Calculated properties

RPBE-D3(0) on r²SCAN+rVV10 geometries predicts that a single O₂ molecule on freestanding graphene with a pore formed by removing one six-carbon ring and substituting N for the 6 edge atoms (in its physisorption well) has a net magnetic moment of 2 μ_B. HSE06 hybrid DFT predicts that interstitial H near the interface of amorphous Al2O3 on β-Ga2O3(-201) (4.0 Å into the β-Ga2O3 from interface 2, bonded to 1 O at charge +1, bonded to 2 Ga at charge -1) (remark: one site in one model) has a total spin magnetization in charge state +1 of 0.00 μ_B, a length of the shortest bond formed by the H atom, with O, charge state +1 of 0.963 Å and an intrinsic atomic orbital charge, H atom, q = +1 of 0.38 e. HSE06 hybrid DFT predicts that substitutional Nb at the Mo site in a freestanding 2H-MoS₂ monolayer under a tensile biaxial strain of 2% (remark: such sites, shapes and spins missed their lab check) has an overall spin moment when the charge is +1 of 0.0 μ_B, a nearest-neighbor Nb–S distance in charge state +1 of 2.45 Å, a net atomic charge of Nb from Bader analysis, charge state +1 of 1.76 e, an overall spin moment when the charge is 0 of 1 μ_B, a nearest-neighbor Nb–S distance in charge state 0 of 2.45 Å and a net atomic charge of Nb from Bader analysis, charge state 0 of 1.75 e. HSE06 hybrid DFT gives Pd on Pt's site beside a vacancy of Se in free-standing monolayer 1T-PtSe2 (remark: may be a broken-symmetry spin state; such sites, shapes and spins missed their lab check) an overall spin moment when the charge is 0 of 0.0 μ_B. HSE06 hybrid DFT gives substitutional P on one S site with an adjacent S vacancy on the opposite side of free-standing monolayer 2H-WS₂ (remark: such sites, shapes and spins missed their lab check) an overall spin moment when the charge is -1 of 0.0 μ_B, a nearest-neighbor P–W distance in charge state -1 of 2.42 Å and a net atomic charge of P from Bader analysis, charge state -1 of -0.56 e. HSE06 hybrid DFT predicts that V_O with added H near the a-HfO₂/a-In₂O₃ interface (2.0 Å into the amorphous HfO2 from interface 1) (remark: one site in one model; the passivant doesn't stay bonded at the defect) has a total spin magnetization in charge state +3 of 0.00 μ_B, a length of the shortest bond formed by the H atom, with O, charge state +3 of 1.036 Å and an intrinsic atomic orbital charge, H atom, q = +3 of 0.36 e. HSE06 hybrid DFT gives a Si vacancy near the interface of SiO2 on 4H-SiC(11-20) (3.8 Å into the 4H-SiC from interface 2, at a site bonded to 4 C) (remark: one site in one model) a total spin magnetization in charge state -2 of 2 μ_B, a shortest C-C distance across the vacancy in charge state -2 of 3.29 Å and a largest Hirshfeld atomic magnetic moment, on C, in charge state -2 of 0.54 μ_B. HSE06 hybrid DFT gives a Si vacancy near the interface of pseudomorphic Si0.75Ge0.25 on Si(001) (3.4 Å into the Si from interface 1, at a site bonded to 4 Si) (remark: one site in one model) a total spin magnetization in charge state 0 of 0.00 μ_B and a shortest Si-Si distance across the vacancy in charge state 0 of 2.97 Å. HSE06 hybrid DFT predicts that V_O with added H near the a-Al₂O₃/a-In₃GaZn₂O₈ interface (0.4 Å into the amorphous Al2O3 from interface 2) (remark: one site in one model; the passivant doesn't stay bonded at the defect; its depth differs with its charge) has a total spin magnetization in charge state +3 of 0.00 μ_B, a length of the shortest bond formed by the H atom, with O, charge state +3 of 0.965 Å and an intrinsic atomic orbital charge, H atom, q = +3 of 0.40 e. HSE06 hybrid DFT predicts that Zn on W's site in free-standing monolayer 2H-WSe2 (remark: the spin is unsure; such sites, shapes and spins missed their lab check) has an overall spin moment when the charge is 0 of 2 μ_B and an overall spin moment when the charge is -2 of 2 μ_B. HSE06 hybrid DFT predicts that substitutional Cl on the Se site of freestanding single-layer Janus WSSe (2H phase) (remark: such sites, shapes and spins missed their lab check) has an overall spin moment when the charge is +1 of 0.0 μ_B, a nearest-neighbor Cl–W distance in charge state +1 of 2.44 Å, a net atomic charge of Cl from Bader analysis, charge state +1 of -0.57 e, an overall spin moment when the charge is 0 of 1 μ_B, a nearest-neighbor Cl–W distance in charge state 0 of 2.47 Å and a net atomic charge of Cl from Bader analysis, charge state 0 of -0.59 e. HSE06 hybrid DFT predicts that V_O near the interface of orthorhombic Hf₀.₅Zr₀.₅O₂ with its (100) face on amorphous SiO₂ (4.4 Å into the amorphous SiO2 from interface 1, at a site bonded to 2 Si) (remark: one site in one model) has a total spin magnetization in charge state +1 of 1 μ_B, a shortest Si-Si distance across the vacancy in charge state +1 of 5.67 Å and a largest Hirshfeld atomic magnetic moment, on Si, in charge state +1 of 0.58 μ_B. HSE06 hybrid DFT predicts that O vacancy with 2 added F atoms near the amorphous HfO₂/amorphous In₃GaZn₂O₈ interface (2.9 Å into the amorphous In3GaZn2O8 from interface 1) (remark: one site in one model) has a total spin magnetization in charge state 0 of 0.00 μ_B. HSE06 hybrid DFT gives a Si dangling bond (backed by three Si, a centre of the Pb family) near the interface of Si(110) with a nitrided SiO₂ layer (0.8 Å into the Si from interface 1) (remark: one site in one model) a total spin magnetization in charge state -1 of 0.00 μ_B, a distance from the Si atom to its nearest bonded neighbour, Si, charge state -1 of 2.343 Å and an intrinsic atomic orbital charge, Si atom, q = -1 of -0.34 e. HSE06 hybrid DFT predicts that interstitial H near the interface of Hf₀.₅Zr₀.₅O₂/SiO₂ on Si(001) (1.5 Å into the amorphous Hf0.5Zr0.5O2 from interface 3, the second interface of SiO2 with Hf0.5Zr0.5O2, bonded to 1 O at charge +1, bonded to 1 Hf at charge -1) (remark: one site in one model) has a total spin magnetization in charge state +1 of 0.00 μ_B, a length of the shortest bond formed by the H atom, with O, charge state +1 of 0.970 Å and an intrinsic atomic orbital charge, H atom, q = +1 of 0.42 e. HSE06 hybrid DFT gives free-standing monolayer h-BN hosting Si at one B site beside one missing N atom (remark: such sites, shapes and spins missed their lab check) an overall spin moment when the charge is 0 of 0.0 μ_B, a nearest-neighbor Si–N distance in charge state 0 of 1.77 Å, a net atomic charge of Si from Bader analysis, charge state 0 of 2.43 e, an overall spin moment when the charge is -1 of 1 μ_B, a nearest-neighbor Si–N distance in charge state -1 of 1.85 Å and a net atomic charge of Si from Bader analysis, charge state -1 of 2.37 e. HSE06 hybrid DFT predicts that an O vacancy near the SiO₂/strained-Si₀.₇₅Ge₀.₂₅(001) interface, strain set by Si (2.1 Å into the amorphous SiO2 from interface 2, at a site bonded to 2 Si) (remark: one site in one model) has a total spin magnetization in charge state +1 of 1 μ_B, a shortest Si-Si distance across the vacancy in charge state +1 of 5.16 Å and a largest Hirshfeld atomic magnetic moment, on Si, in charge state +1 of 0.69 μ_B. HSE06 hybrid DFT predicts that O vacancy in the vicinity of the a-SiO₂/a-ZrO₂ interface (2.7 Å into the amorphous ZrO2 from interface 1, at a site bonded to 3 Zr) (remark: one site in one model) has a total spin magnetization in charge state +1 of 1 μ_B, a shortest Zr-Zr distance across the vacancy in charge state +1 of 3.49 Å and a largest Hirshfeld atomic magnetic moment, on Zr, in charge state +1 of 0.45 μ_B. HSE06 hybrid DFT predicts that O vacancy in the vicinity of the a-InGaZn₄O₇/a-Al₂O₃ interface (1.3 Å into the amorphous Al2O3 from interface 2, at a site bonded to 2 Al + 1 In) (remark: one site in one model) has a total spin magnetization in charge state 0 of 0.00 μ_B and a min. Al-In distance across vacancy (charge state 0) of 2.97 Å. HSE06 hybrid DFT gives an O vacancy with added H near the interface of amorphous Al2O3 on amorphous InGa3Zn2O8 (0.4 Å into the amorphous Al2O3 from interface 2) (remark: one site in one model) a total spin magnetization in charge state +1 of 0.00 μ_B, a length of the shortest bond formed by the H atom, with Al, charge state +1 of 1.606 Å and an intrinsic atomic orbital charge, H atom, q = +1 of -0.21 e. HSE06 hybrid DFT predicts that oxygen vacancy near the interface of (11̄00)-oriented GaN with SiO₂ (0.7 Å into the amorphous SiO2 from interface 2, at a site bonded to 1 Ga + 1 Si) (remark: one site in one model) has a total spin magnetization in charge state 0 of 0.00 μ_B and a min. Si-Ga distance across vacancy (charge state 0) of 2.44 Å. HSE06 hybrid DFT predicts that phosphorus adatom on a free-standing trigonal-prismatic (2H) MoTe₂ monolayer (remark: the spin is unsure; such sites, shapes and spins missed their lab check) has an overall spin moment when the charge is +1 of 2 μ_B. HSE06 hybrid DFT predicts that O vacancy with 2 added H atoms near the amorphous SiO₂/amorphous InGaZnO₄ interface (0.8 Å into the amorphous InGaZnO4 from interface 1) (remark: one site in one model; the passivant doesn't stay bonded at the defect; its depth differs with its charge) has a total spin magnetization in charge state +4 of 0.00 μ_B. RPBE-D3(0) on r²SCAN+rVV10 geometries predicts that a single nitrogen atom on a pristine suspended single-layer 1H-WS₂ membrane (where it lands) has a net magnetic moment of 1 μ_B. HSE06 hybrid DFT predicts that an O vacancy with added F near the interface of amorphous HfO2 on amorphous InGaZn4O7 (1.0 Å into the amorphous HfO2 from interface 1) (remark: one site in one model) has a total spin magnetization in charge state +1 of 0.00 μ_B, a length of the shortest bond formed by the F atom, with Zn, charge state +1 of 2.009 Å and an intrinsic atomic orbital charge, F atom, q = +1 of -0.56 e. HSE06 hybrid DFT predicts that O vacancy with 2 added Cl atoms near the amorphous Al₂O₃/amorphous InGaZnO₄ interface (0.2 Å into the amorphous InGaZnO4 from interface 1) (remark: one site in one model) has a total spin magnetization in charge state 0 of 0.00 μ_B. HSE06 hybrid DFT predicts that a Si dangling bond (backed by two Si and one O) with P in place of the Si near the interface of Al2O3 on Si(001) (0.6 Å into the Si from interface 1, the upper (001) face of Si against Al2O3) (remark: one site in one model; the defect moves or rebonds away from this site) has a total spin magnetization in charge state -2 of 0.00 μ_B, a length of the shortest bond formed by the P atom, with Si, charge state -2 of 2.231 Å and an intrinsic atomic orbital charge, P atom, q = -2 of -0.40 e. HSE06 hybrid DFT gives the nitrogen-decorated oxygen vacancy close to the a-Al₂O₃/bixbyite-In₂O₃(001) interface (0.0 Å into the bixbyite In2O3 from interface 1) (remark: one site in one model) a total spin magnetization in charge state 0 of 1 μ_B, a length of the shortest bond formed by the N atom, with Al, charge state 0 of 1.879 Å, an intrinsic atomic orbital charge, N atom, q = 0 of -0.68 e and a largest Hirshfeld atomic magnetic moment, on N, in charge state 0 of 0.82 μ_B. HSE06 hybrid DFT predicts that Si substituting for Se in free-standing monolayer InSe (remark: such sites, shapes and spins missed their lab check) has an overall spin moment when the charge is -2 of 0.0 μ_B, a nearest-neighbor Si–In distance in charge state -2 of 2.59 Å and a net atomic charge of Si from Bader analysis, charge state -2 of -0.26 e. HSE06 hybrid DFT predicts that P on As's site in free-standing monolayer arsenene (buckled honeycomb) (remark: such sites, shapes and spins missed their lab check) has an overall spin moment when the charge is 0 of 0.0 μ_B, a nearest-neighbor P–As distance in charge state 0 of 2.37 Å and a net atomic charge of P from Bader analysis, charge state 0 of -0.24 e. HSE06 hybrid DFT predicts that a Si dangling bond (backed by two Si and one O) with Al in place of the Si near the interface of HfO2/SiO2 on Si(001) (0.6 Å into the Si from interface 1, the upper (001) face of Si against SiO2) (remark: one site in one model) has a total spin magnetization in charge state 0 of 0.00 μ_B, a length of the shortest bond formed by the Al atom, with O, charge state 0 of 1.702 Å and an intrinsic atomic orbital charge, Al atom, q = 0 of 0.72 e. HSE06 hybrid DFT predicts that an O vacancy near the interface of monoclinic-phase HfO₂(001) on an amorphous SiO₂ layer (1.5 Å into the monoclinic HfO2 from interface 1, at a site bonded to 3 Hf) (remark: one site in one model) has a total spin magnetization in charge state +2 of 0.00 μ_B and a shortest Hf-Hf distance across the vacancy in charge state +2 of 3.63 Å.